Simulation summary

Pd8BiTe2 (No. 12); r2SCAN; ⟨q_Bader⟩(Pd) -0.15 e; ⟨q_Bader⟩(Bi) 0.66 e; ⟨q_Bader⟩(Te) 0.28 e